Calculations on the band of the rock of CH3 bonded to C (mixed with the rock of CH2 bonded to C and N; the 4th highest in wavenumber of 7 such; 3 modes per cell) at the reacting site after the step O-H* + Hf(NEt2)4 → O-Hf(NEt2)3* + HNEt2 on hydroxylated α-cristobalite SiO2(101) (single silanols, 4.9 OH/nm²) (computational cell 1.6 nm² in area) with rev-vdW-DF2 (remark: such values missed their lab check in r2SCAN+rVV10; the product may have lower forms) yield an ω_harm (intensity-weighted mean) of 760 1/cm.